At the r2SCAN+rVV10 level, Zn2InGaAl2Sn2N8 [Pc] shows a formation energy of -0.59 eV/atom.
According to r2SCAN+rVV10, CrSCl [Pmmn] has a formation energy of -1.30 eV/atom.
At the r2SCAN level, Y2CdGa3Ge [Cmmm] shows a volume of 20.6 Å³/atom.
According to r2SCAN, Ti2Re [I4/mmm] has a density of 9.73 g/cm³, an energy above competing phases of 19 meV/atom, a cohesive energy of 5.96 eV/atom and a states at Fermi level of 0.55 per eV per atom.
According to HSE06, PdS2 [C2/c] has a calculated least direct gap of 1.43 eV.
According to r2SCAN+rVV10, BaBe4SnO7 [P6_3mc] has a shear modulus of 129 GPa and a Young's modulus of 317 GPa.
According to r2SCAN+rVV10, SrSn2Bi [R-3m] has a volume of 30.3 Å³/atom.
At the r2SCAN level, KC3ON4H [C2/c] shows a formation energy of -0.47 eV/atom.
According to r2SCAN+rVV10, Na2Sr3NdCuZn4Si5 [R3m] has a bulk modulus of 47 GPa.
At the PBEsol, at the ground state's structure level, LiGdOSe [P4/nmm] shows an estimated depth of Ce³⁺'s 5d level below the conduction band of 0.18 eV.
At the HSE06 level, TlGaO3 [P6_3/mmc] shows a magnetic moment of 0.00 μB/atom.
At the r2SCAN+rVV10 level, the (10-13) face of CaCuBi [P6_3/mmc] shows a surface energy of 0.84 J/m2.
According to HSE06, CsAlAs2S5 [P1] has a calculated band gap of 2.81 eV.
At the r2SCAN level, Ca2Ta3C5 [P2/m] shows a formation energy of -0.38 eV/atom.
According to r2SCAN, the (1 0 0) face of Pd3B [P2_1/c] has a surface energy of 1.45 J/m2.
According to r2SCAN+U+rVV10, the (0 1 0) face of Cu2O [Pbcm] has a surface energy of 1.05 J/m2.